bare AlN(10-10), ordered monolayer of the carboxylic acid C12H24O2 (R-COOH → RCOO* + H*, R = undecyl, H* on a surface anion), 2.59 molecules per nm², 2 per cell / optB88-vdW on rev-vdW-DF2 geometries (remark: not checked against measurements) / per-molecule reaction energy ΔE_r (from the uncoated surface and gaseous reactant, ΔE_r < 0 favorable) -5.75 eV
a-In-Zn-O (cation ratio In:Zn = 2:1), Zn atom (bonded to 4 O; 3.82 Å from the defect) at an O vacancy holding one H (charge +1; as H on metal; the missing O was bonded to 1 In and 2 Zn; nearest metals Zn at 1.9 Å, In at 1.9 Å, Zn at 2.4 Å, In at 3.4 Å and In at 3.5 Å) / r2SCAN (remark: not checked against measurements; a learned potential made the glass; without the cell's charged background, about 0.2 eV higher per unit of positive charge; with the core hole its sign may differ) / initial-state Zn 1s core-level binding energy shift relative to the Zn average in the defect-free film 0.48 eV / ΔE_B(Zn 1s, initial state) with respect to the same site in the defect-free cell -0.06 eV
CoCl2(10-14) with a single extra CoCl2 formula unit, reaction Co(C2H5)* + Cl* + C2H6(g) → Co(C2H5)2* + HCl(g) at the added Co atom (originally bonded to 4 Cl), in-plane supercell area: 1.49 nm2 / rev-vdW-DF2//r²SCAN+rVV10 (remark: not checked against measurements; another spin state is close in energy; its electronic state is in doubt) / ligand uptake energy (negative = exothermic) 1.40 eV
THF-loss channel leading to Co(CO)2(NO)⁻ in gas-phase DEA to Co(CO)2(NO)·THF, thf: tetrahydrofuran / PBE0-D3(BJ)//ωB97X-D3(BJ) (remark: not checked against measurements) / reaction threshold energy from thermochemistry at 0 K -1.03 eV
gaseous SiF2(NiPr2), name: (diisopropylamido)difluorosilicon / PBE0-D3(BJ)//ωB97X-D3(BJ) (remark: not checked against measurements; the ion is at best metastable) / adiabatic ionisation potential (AIP) 6.72 eV
amorphous SiO2 on amorphous InGaZnO4, interstitial O (charge 0; 1.6 Å into the amorphous SiO2 from the interface; nearest its centre are O at 0.0 Å, O at 1.4 Å and Si at 1.7 Å) in a stack / PBEsol on HSE06 geometries (remark: atoms' shifts narrowly missed their lab check; one small model of the interface) / initial-state O 1s binding energy shift due to the defect, for a single atom 1.4 Å from the defect centre 1.54 eV / initial-state Si 2p binding energy shift due to the defect, for a single atom 1.7 Å from the defect centre -0.29 eV / initial-state O 1s binding energy shift due to the defect, for a single atom 2.5 Å from the defect centre -0.02 eV / initial-state Si 2p binding energy shift due to the defect, for a single atom 2.5 Å from the defect centre -0.26 eV / initial-state O 1s binding energy shift due to the defect, for a single atom 2.6 Å from the defect centre 0.16 eV / defect-induced O 1s core-level binding energy shift (initial-state approximation, mean of 2 atoms at 2.7 Å from the defect centre, lower-valued of 2 groups there) -0.08 eV
a 4-atom Mg cluster on bare GaN(10-10), lowest form found, unreacted with the surface / r²SCAN+rVV10 (remark: this method missed its lab check) / ΔE per atom relative to bulk metal -0.08 eV / per-atom atomization energy of the supported cluster, to free atoms and the bare surface 1.90 eV / energy to split into supported clusters of 2 and 2 atoms 0.17 eV
conversion of CH3C(O)OOH and SiH(CH3)3 to CH3COOH and Si(OH)(CH3)3 in an aqueous medium, non-ionized species at 1 mol·L⁻¹ in pure water, solvent not modeled explicitly / LC-ωPBE-D3(BJ)/SMD//B3LYP-D4 (remark: checked against only a few measurements) / ΔG_rxn at 25 °C -440.6 kJ/mol
amorphous Ga-Zn oxide (Ga:Zn = 5:1), Ga atom (bonded to 5 O; 3.65 Å from the defect) at an O vacancy (charge 0; the missing O was bonded to 3 Ga and 1 Zn; nearest metals Ga at 1.6 Å, Ga at 1.8 Å, Ga at 2.1 Å, Zn at 2.7 Å and Ga at 3.5 Å) / r2SCAN (remark: not checked against measurements; a learned potential made the glass; with the core hole its sign may differ) / initial-state Ga 1s core-level binding energy shift relative to the Ga average in the defect-free film 0.10 eV / ΔE_B(Ga 1s, initial state) with respect to the same site in the defect-free cell 0.02 eV
rearranged form of amorphous SiO2 with F, one impact of a neutral 25 eV Kr atom, incident along the normal, aimed at a point 0.1 Å from the highest Si atom, on a line that passes 0.89 Å from F 0.8 Å above the top and 0.10 Å from Si 0.4 Å below the top, slab at 0 K / r²SCAN molecular dynamics (remark: one trajectory, not a mean; a learned potential made the glass) / largest depth attained by Kr along the inward normal from the uppermost host atom (negative above it) -0.73 Å / shortest distance reached between the projectile and any fluorine atom 1.88 Å / shortest distance reached between the projectile and any oxygen atom 2.09 Å / shortest distance reached between the projectile and any silicon atom 1.89 Å
Si2N2O (Cmc21), N on O's site next to N on O's site, charge -1, spin 1/2, about Cs symmetry, nucleus: N with 3 Si at 1.72 to 1.73 Å, 2.65 Å from the atom with the most spin, mean of 2 alike / HSE06 (remark: this charge is never the stable one) / ¹⁴N A-tensor eigenvalue of smallest magnitude 5.76 MHz / intermediate-magnitude principal value of the ¹⁴N hyperfine tensor 5.85 MHz / largest-magnitude principal value of the ¹⁴N hyperfine tensor 14.4 MHz / core polarisation term of the ¹⁴N isotropic HFCC -2.60 MHz
pristine (001) facet of C54-type TiSi2, O atom (in Cl2MoO; bonded to Mo, and to Si and Ti of the surface) of reacted MoOCl4 (split into Cl2Mo (on Si and Ti), O (on Si and Ti) and 2 × Cl (on Ti)), 0.64 nm⁻² coverage / r²SCAN on r²SCAN+rVV10 geometries (remark: the thin slab distorts; the surface is metastable, as it has a lower form; other products may be lower) / O Bader charge (ground state) -1.40 e / atoms-in-molecules (AIM) charge on O with the core vacancy present and its charge counted -0.91 e / ΔN_Bader of the adsorbate (core-hole state minus ground state, overestimates charge transfer) 0.65
ZrSi2 (Cmcm), free-standing 1.1 nm thick (001) film, 6 atomic layers, 300 K, current along [100] / PBEsol + non-self-consistent spin-orbit coupling on rescaled r²SCAN geometries (remark: not checked against measurements) / ballistic-limit G/W 4.78 G₀/nm / ballistic Landauer conductance per cross-sectional area G/A 0.339 ×10¹⁵ S/m² / per-area ballistic conductance ratio (G/A)/(G/A)_bulk 1.00 / σ/σ_bulk in the constant relaxation time approximation with τ = τ_bulk 0.838
bixbyite In2O3, H_i–N_O pair, M_tot = 1 μ_B at q = +1, M_tot = 0 μ_B at q = 0, metastable state at q = +1 / DD-r²SCAN (remark: one charge is never the lowest (negative U); the host also self-traps holes; such barriers missed their lab check, and real ones can be far lower) / ΔE_b for hole capture, q = 0 (classical, from potential energy curves along the configuration coordinate) 0.10 eV / non-radiative hole-capture barrier by Marcus theory, starting from charge state 0 0.03 eV
pristine Cu(111), surface Cu atom (bonded to 9 Cu, and to Cl of the adsorbate; level with the adsorbate-free surface's top heavy atom; one of 6 alike) beside the adsorbed product of the step WCl4* → WCl3* + Cl* (earlier: WCl5 dissociates at its bond to Cl), 1.14 nm⁻² coverage / r²SCAN+rVV10 (remark: the product may have lower forms) / shortest Cu–Cu bond length 2.48 Å / maximum bond distance r_max(Cu–Cu) 2.60 Å / copper–chlorine bond distance to the adsorbate 2.39 Å
interstitial F in amorphous In-Ga-Zn oxide (In:Ga:Zn = 2:3:1), at a site where it rests at charge -1 as a fluoride ion, with F bonded to In at 2.12 Å, In at 2.17 Å, Fermi level at the conduction band minimum, against ½F2 / HSE06 (remark: a learned potential made the glass; not checked against measurements; one site in one model; includes a lasting rearrangement of the glass) / formation energy in charge state -1 -2.68 eV
HfO2 (Pca2_1, #29), Y_Hf–F_O pair, charge -1, spin 1/2, on the O site with 3 Hf at a mean 2.10 Å, about C1 symmetry, nucleus: Hf with 7 O at 2.06 to 2.22 Å, 3.38 Å from the atom with the most spin / HSE06 (remark: hardly checked against measurements for such a metal; this charge is never the stable one; the electron may be partly the host's own; the orbital term is left out, and may be large; the isotropic part lacks core polarization) / isotropic component of the ¹⁷⁷Hf hyperfine tensor 30.4 MHz / axial part (A∥ − A_iso)/2 of the ¹⁷⁷Hf hyperfine tensor -0.93 MHz
gaseous CI4, name: tetraiodomethane / binary-encounter-Bethe (BEB) theory on G0W0 levels//ωB97X-D3(BJ) (remark: this method missed its lab check) / peak electron-impact total ionization cross section (TICS) 24.3 Å²
decomposition of surface-bound PF2O to surface-bound PF2 and oxygen adatom on Rh(100) / harmonic transition-state theory on rev-vdW-DF2 (remark: this method missed its lab check on barriers) / log10 k_fwd (s⁻¹) at 200 °C 0.1 / log10 k_fwd (s⁻¹) at 300 °C 2.4 / log10 k_fwd (s⁻¹) at 400 °C 4.0 / 300 °C reverse rate constant per site at unit coverages, log10(k/s⁻¹) 4.2
bulk ZnO (P63mc) in which vanadium occupies 2.78% of the zinc positions (impurity density 1.2×10²¹ cm⁻³), periodic dopants in charge state q = 0, undoped lattice parameters from r2SCAN, w/o SOC / TASK on r²SCAN geometries (remark: the same calculation in HSE06 missed its lab check) / electron optical mass parallel to c for the rigid-band host at equal carrier concentration 0.447 m0 / rigid-band optical mass m*_opt perpendicular to c of the undoped crystal at matched electron density 0.467 m0
SnCl2 + In(CH3)3 → Sn(CH3)Cl + In(CH3)2Cl (gas-phase ligand exchange) / ωB97M-V//ωB97X-D3(BJ) (remark: not checked against measurements) / enthalpy of reaction at 298 K -6.3 kJ/mol / Gibbs free energy of reaction at 100 °C and 1 bar -5.6 kJ/mol / Gibbs free energy of reaction at 200 °C and 1 bar -5.6 kJ/mol / Gibbs free energy of reaction at 300 °C and 1 bar -5.6 kJ/mol / Gibbs free energy of reaction at 400 °C and 1 bar -5.6 kJ/mol
substitutional P (Si site) at the (101) twin boundary of NiSi in the MnP structure, segregant areal density 0.99 nm^-2 / r2SCAN (remark: a lower structure may exist) / minimum P-Ni distance 2.18 Å / minimum P-Si distance 2.66 Å / phosphorus solute charge by Bader partitioning -0.36 e / dilation normal to the GB plane relative to the clean GB 0.00 Å
a-InGaZnO (In:Ga:Zn = 1:3:2), O atom (neighbours Ga at 1.85 Å (which has 4 O), Zn at 1.99 Å (4 O), In at 2.10 Å (5 O); 2.66 Å from the defect) at an O vacancy (charge 0; the missing O was bonded to 1 In, 1 Ga and 2 Zn; nearest metals Ga at 1.5 Å, Zn at 1.5 Å, Zn at 2.3 Å, In at 2.7 Å and Ga at 3.4 Å), 1 eV broadening, energies calibrated against the measured ZnO peak / r²SCAN with half a core hole (remark: such values missed their lab check; a learned potential made the glass) / O K-edge absorption threshold (taken at a cross-section of 0.25 Mb) 531.98 eV / E_centroid (O K-edge XAS, 528–548 eV) 538.81 eV / position of the 1st of 3 absorption peaks at the O K edge 534.2 eV / hν at the 2nd of 3 O K-edge absorption maxima 536.7 eV / O K-edge absorption peak energy (3rd of 3 peaks) 538.4 eV
Ta4N5 (I4/m, #87), interstitial Ni (Ni_i) diffusion / r2SCAN / net atomic charge of Ni from Bader analysis, lowest-energy state 0.43 e / magnetic moment of Ni in the lowest-energy state 0 μ_B / relaxation volume in the lowest-energy state 4.5 Å^3 / shortest Ni-N distance in the lowest-energy state 1.88 Å
chlorinated α-Al2O3(0001), with 5.1 terminal Cl and 5.1 bridging OH per nm², recoil ejection of Cl from the surface, outermost Cl atom with 1 Cl-Al bond to the surface, recoil along the outward surface normal, 1.37 nm² cell, 0 K / r²SCAN molecular dynamics (remark: not checked against measurements) / estimated outward translational energy of the desorbed Cl atom after a recoil of 6.463 eV 0.17 eV / estimated outward translational energy of the desorbed Cl atom after a recoil of 7.853 eV 1.84 eV
O monovacancy close to the am-SiO2/beta-Ga2O3(-201) heterointerface, 1.7 Å into the β-Ga2O3 from interface 1, total charge +2, reaction: H in the O vacancy + H on a nearby anion → the vacancy + H2 / r²SCAN + transition-state theory with a kT/h prefactor (remark: one path at one site in one model; not checked against measurements) / common logarithm of the zero-point-corrected back-reaction rate in s⁻¹ at 125 °C 5.5 / common logarithm of the zero-point-corrected back-reaction rate in s⁻¹ at 400 °C 8.8
4H-SiC, Be_Si–Al_Si pair, 4H polytype, charge -1, spin 1, on the hexagonal site of Si and the hexagonal site of Si, about C1 symmetry, nucleus: Si with 4 C at 1.84 to 1.90 Å, 1.87 Å from the atom with the most spin / HSE06 (remark: the ground state is unsure; the isotropic part lacks core polarization) / ²⁹Si principal hyperfine coupling constant (smallest in magnitude) 12.2 MHz / middle principal silicon-29 HFC value by magnitude 13.3 MHz / ²⁹Si A-tensor eigenvalue of greatest magnitude 14.1 MHz
zircon (ZrSiO4), point defect N_O / r²SCAN with HSE06 band edges (remark: such peaks were too low in GaN; this method missed its lab check on levels) / emission maximum assuming radiative electron capture by a center of charge 0 2.84 eV
C (Fd-3m), Li on C's site, charge 0, spin 3/2, about C3v symmetry / HSE06 / total spin population on the C atoms 2.68 electrons / total spin population on the Li atoms 0.32 electrons
Cl-terminated Si(100)-(2×1) (one Cl per dimer atom), one impact of a neutral 50 eV Kr atom, θ_i = 0°, b = 1.91 Å from Si at −1.2 Å and 0.14 Å from Si at −2.5 Å relative to the top, T_slab = 0 K, depth positive below the host's top atom and negative above / r²SCAN molecular dynamics (remark: one trajectory, not a mean) / ΔE_pot at 38 fs 1.65 eV / ΔE_pot at 44.3 fs 3.82 eV / ΔE_pot at 58.2 fs 17.97 eV / ΔE_pot at 117 fs 21.05 eV / ΔE_pot at 316.2 fs 17.74 eV / ΔE_pot at 583.2 fs 14.60 eV
adsorbed Al(CH3)I2 → adsorbed Al(CH3)I + adsorbed I on θ-CuAl2(101) with Al/Cu termination / RPBE//rev-vdW-DF2 (remark: the saddle has no imaginary mode on a rigid slab; the saddle is mainly another motion than the bond's breaking) / activation barrier relative to the adsorbed reactant 0.01 eV / transition-state energy relative to the gas-phase reactant -0.72 eV
amorphous In-Ga-Zn oxide (In:Ga:Zn = 3:2:1), In atom (neighbours O at 2.11, 2.20, 2.21, 2.25 and 2.40 Å; H at 1.85 Å; nearest metal Ga at 3.16 Å; 1.85 Å from the defect) at interstitial H (charge -1; as H on metal; nearest metals In at 1.8 Å, In at 1.9 Å, In at 2.7 Å, In at 3.0 Å and Zn at 3.2 Å) / LAK on r²SCAN geometries (remark: such values missed their lab check, which had only other elements; a learned potential made the glass; usually not the lowest form at this charge) / QCC C_Q for In-115 -248 MHz / EFG tensor asymmetry 0.67